Formula; Symmetry; expt.; Functional; Energy of formation [eV per atom]
GaGe11La2Mn12; Cm; -; r²SCAN; -0.25
NiMn2(PO4)3; C2; -; r2SCAN+U; -2.16
CaCo6Y12; Im-3; -; r²SCAN; -0.01
BrClFU; R3m; -; r2SCAN+rVV10; -2.70
AgAl2Cl8Rb; P-3; -; r2SCAN+rVV10; -1.78
CdF6K2Li2; C2/m; -; r²SCAN; -2.85
HfCu6Al6; Immm; -; r²SCAN; -0.34
Ge2Y3; P4/mbm; -; r²SCAN; -0.89
D03 CoFe3; Fm-3m; -; r²SCAN; -0.11
As2CaHf; R-3m; -; r²SCAN; -1.36
Au4InMg2Sn; R-3m; -; r²SCAN; -0.34
CaMg9Zn3; C2/m; -; r²SCAN; -0.09
Cu4Ge2Ti3; P-62m; -; r²SCAN; -0.38
Ir4RhTi; Cmmm; -; r²SCAN; -0.47
Ge2La6S14Sc; P3; -; r²SCAN; -1.99
HgSe; Pmmn; HgSe (α, F-43m): formation enthalpy = -58 kJ/mol (298 K, average of high-temperature measurements, third law vapour pressure); r2SCAN+rVV10; -0.18